First-principles data

SrNb2O3(PO4)2 in R-3m | r2SCAN meta-GGA | calculated minimum vertical gap between the valence and conduction bands 2.38 eV
ScHf₄Al in C2/m | r2SCAN meta-GGA | D(EF) with spin-orbit interaction 0.73 per eV per atom | cohesive energy including spin-orbit coupling 5.37 eV per atom
Sc4Mg3Au in P4/mmm | r2SCAN meta-GGA | Sc 3d partial density of states at the Fermi level per eV per Sc atom 0.96 | Au 5d partial density of states at the Fermi level per eV per Au atom 0.078
Ca₅Mg₄In₄ in I4/m | r2SCAN meta-GGA | In quadrupolar coupling magnitude 90.1 MHz | highest nuclear quadrupole resonance frequency of indium 14.2 MHz
InSn₂Se₃ in I4/mmm | r2SCAN+rVV10 | reflectance at 450 nm 59 % | reflectance at 550 nm 55 % | reflectance at 633 nm 53 % | reflectance at 650 nm 53 %
In₃Te in Imma | r2SCAN+rVV10 | indium 5s occupation number per atom 1.3 | occupied In 5s band center relative to the Fermi level -5.02 eV | indium 5p occupation number per atom 1.7 | tellurium 5s occupation number per atom 1.7 | occupied Te 5s band center relative to the Fermi level -11.60 eV | tellurium 5p occupation number per atom 4.2
La₂Ir₂AsPO₂ in P4mm | r2SCAN meta-GGA | average Bader volume per La atom 19.2 Å^3 | average Bader volume per Ir atom 19.5 Å^3 | average Bader volume per As atom 20.6 Å^3 | average Bader volume per P atom 18.0 Å^3 | average Bader volume per O atom 13.2 Å^3
AuIrS₂ in P6₃/mmc | r2SCAN shifted to the HSE06 gap | n⊥c (λ = 589 nm) 3.39 | n (E ∥ c, λ = 589 nm) 3.83